Simulation summary

[r²SCAN+rVV10] initially bare (100) surface of NbN after replacing 2.6 N per nm² with 3 Cl each, reaction N(surface) + 3/2 Cl2(g) → 3 Cl(surface) + 1/2 N2(g), 0.78 nm² cell (remark: not checked against measurements): coverage-averaged reaction energy, 0 → this coverage = -5.52 eV
[HSE06 + transition-state theory with a kT/h prefactor] threefold-coordinated Ge atom with one dangling bond and three O neighbours, near the interface between GeO2 and Ge(001), 3.7 Å into the amorphous GeO2 from interface 2, total charge 0, reaction: Ge-H + HCl → Ge-Cl + H2 (remark: one path at one site in one model; the reactants have a lower arrangement; not checked against measurements): log10(k_f/s⁻¹) with zero-point energy correction at 125 °C = -17.7, log10(k_f/s⁻¹) with zero-point energy correction at 400 °C = -5.0
[PBE0-D3(BJ)//ωB97X-D3(BJ)] gas-phase reaction Ru(dmpd)2 + Si(OH)(NH2)3 → Ru(OSi(NH2)3)(dmpd) + Hdmpd, second reactant: a molecular model of a silanol on nitride; surface modeled: silicon nitride; Hdmpd: 2,4-dimethyl-1,3-pentadiene, dmpd: 2,4-dimethylpentadienyl (remark: not checked against measurements; the new group bends back onto the metal, which a surface may not allow): ΔH of reaction at 298 K = 88.7 kJ/mol
[r2SCAN] amorphous In-Zn mixed oxide with a molar In-to-Zn ratio of 1:2, O atom (bonded to 4 Zn; 3.82 Å from the defect) at interstitial H (charge -1; as a hydroxyl; nearest metals Zn at 2.2 Å, Zn at 2.5 Å, Zn at 2.6 Å, In at 2.8 Å and In at 2.9 Å) (remark: such values missed their lab check; a learned potential made the glass; it may ionize in a larger cell; metals trap two of the electrons, and in HSE06 such forms are almost never as stable as charge +1): ¹⁷O C_Q = 1.76 MHz, asymmetry parameter η of the electric field gradient tensor = 0.87
[HSE06 (relaxed in HSE06) + transition-state theory with r²SCAN prefactors] interstitial H in amorphous In-W-Zn-O with an In:W:Zn atomic ratio of 3:1:2, mean over sites (remark: a learned potential made the glass; not checked against measurements): lg(k/s⁻¹) of the lowest-barrier H⁺ hop to a different O at 100 °C, charge state +1 = 4.1, lg(k/s⁻¹) of the lowest-barrier H⁺ hop to a different O at 250 °C, charge state +1 = 6.7, lg(k/s⁻¹) of the lowest-barrier H⁺ hop to a different O at 400 °C, charge state +1 = 8.1
[optB88-vdW//rev-vdW-DF2] SiH3SiH2SiH2 adsorbate on the silicon-terminated (110) face of Mo3Si already covered by 8.9 additional silicon atoms per square nanometer, 1.35 nm² cell (remark: the same calculation in rev-vdW-DF2 missed its lab check on clean surfaces; an adsorbate has partly split): adsorption energy difference from the bare surface (positive if weaker) = 0.88 eV
[r2SCAN] 4H-SiC, Al(Si)–O(i) pair, 4H polytype, charge +1, Cs symmetry, local vibrational mode: the highest of 4, mainly a stretch of C-O: fraction of the mode's kinetic energy on a C atom 1.33 Å from the defect's O atom = 0.56, KE(defect O)/KE(mode) = 0.40, vibration angle of the defect's O atom with respect to the c-axis = 42 deg
[r²SCAN+rVV10] wurtzite GaN with 12.5% Be and 12.5% Ge on the cation sublattice, stress-free, one quasi-random Ga36Be6Ge6N48 cell, uniform polarization reversal through the layered hexagonal structure (remark: not checked against measurements): activation barrier for ferroelectric switching = 458.9 meV per formula unit, energy difference between the reversed and initial states at fixed dopant positions = 0.9 meV per formula unit, half of the polarisation reversal 2P_s along the c-axis = 138.2 μC/cm²
[LAK ΔSCF on r²SCAN geometries] amorphous Ga-Zn mixed oxide with a molar Ga-to-Zn ratio of 5:1, O atom (neighbours Ga at 1.83 Å (which has 4 O), Ga at 1.91 Å (4 O), Zn at 2.00 Å (5 O); 2.59 Å from the defect) at an O vacancy (charge 0; the missing O was bonded to 3 Ga; nearest metals Ga at 1.5 Å, Ga at 1.8 Å, Ga at 2.4 Å, Zn at 3.2 Å and Ga at 3.5 Å) (remark: not checked against measurements; a learned potential made the glass): core-electron binding energy shift ΔCEBE of O 1s from the O mean in the defect-free film = 0.27 eV
[r2SCAN] cubic ZnS (F-43m) with I on 6.25% of the S sites (1.6×10²¹ cm⁻³), periodic array of neutral dopants, at the undoped r2SCAN lattice (remark: not checked against measurements): difference in Fermi level depth in the conduction band (with SOC minus without, undoped host, rigid bands, equal electron count) = 0.000 eV
[PBEsol on HSE06 geometries] Si, Au(Si)–Mn(i) pair, charge +1, spin 3/2, about C3v symmetry, nucleus: Si with 4 Si at 2.35 to 2.42 Å and 1 Mn at 2.77 Å, 2.77 Å from the atom with the most spin, mean of 3 alike (remark: may be spin-contaminated; sensitive to the k-mesh; the isotropic part lacks core polarization): A_iso(²⁹Si) = -2.68 MHz, axial spin-dipolar term b of the ²⁹Si A-tensor (A∥ = a_iso + 2b) = -1.60 MHz
[r²SCAN+rVV10//rev-vdW-DF2] H-transfer step from adsorbed CH3N(CH3)NH to the Pt(111) surface, CH3N(CH3)NH* → CH3N(CH2)NH* + H* (remark: not checked against measurements): reaction energy with each species adsorbed separately = -0.12 eV
[HSE06 on r²SCAN geometries] Pb-doped ZnO (P63mc, 6.25% of Zn sites substituted, 2.6×10²¹ cm⁻³), periodic array of neutral dopants, at the undoped r2SCAN lattice, no spin-orbit coupling (remark: not checked against measurements; the conduction band edge is ill-defined): doping-induced shift of the lowest level of the split conduction band edge = -2.128 eV, spectral weight of the lowest CBM-derived level = 38 %, dopant-induced shift of the second-lowest CBM sublevel = 0.895 eV, spectral weight of the second-lowest level of the split conduction band edge = 54 %
[r²SCAN+rVV10] short-circuited SrIrO3(001)/wurtzite Al0.67Sc0.33N(0001)/SrIrO3(001) capacitor with IrO2-terminated electrodes, 8 cation planes thick, ordered alloy with zigzag chains of the rarer cation, cubic perovskite SrIrO3 strained to fit the film, single domain, polarity named as it started (remark: not checked against measurements): mean bulk cation–anion polar displacement along the out-of-plane direction = 0.50 Å
[transition-state theory on rev-vdW-DF2//r²SCAN+rVV10] hydroxylated (101) surface of α-cristobalite SiO2, 4.9 OH nm⁻², all single silanols, reaction O-Mn(iPr-amd)* + H2S → O-Mn(SH)* + HiPr-amd (co-reactant's ligand exchange; following O-H* + Mn(iPr-amd)2 → O-Mn(iPr-amd)* + HiPr-amd; the grafted Mn is bonded to one O and one OH of the surface; iPr-amd = N,N'-diisopropylacetamidinato), 1.63 nm² cell (remark: r2SCAN+rVV10 missed its lab check on barriers; a barrierless path may exist; a lower path may exist; the products lie above the transition state): log10 of the rate in s⁻¹ per unoccupied site for gas-phase reactant at 1 Torr crossing the barrier at 100 °C = 4.5, log10 of the rate in s⁻¹ per unoccupied site for gas-phase reactant at 1 Torr crossing the barrier at 200 °C = 3.9, log10 of the rate in s⁻¹ per unoccupied site for gas-phase reactant at 1 Torr crossing the barrier at 300 °C = 3.6, log10 of the rate in s⁻¹ per unoccupied site for gas-phase reactant at 1 Torr crossing the barrier at 400 °C = 3.4, base-10 logarithm of the rate constant (s⁻¹) at 100 °C, with the adsorbed state as the initial state = 9.8, base-10 logarithm of the rate constant (s⁻¹) at 200 °C, with the adsorbed state as the initial state = 10.3
[harmonic transition-state theory on RPBE//rev-vdW-DF2] cleavage of hydrogen from surface-bound CH2CHCC, with CHCHCC and H both staying adsorbed, on Ni2Al3(10-11) terminated by aluminum: log10 of the forward rate constant in s⁻¹ at 200 °C = -0.3, log10 of the forward rate constant in s⁻¹ at 300 °C = 2.1, log10 of the forward rate constant in s⁻¹ at 400 °C = 3.8, log10 of the site-normalized backward rate constant in s⁻¹ at unit coverages, 300 °C = 2.9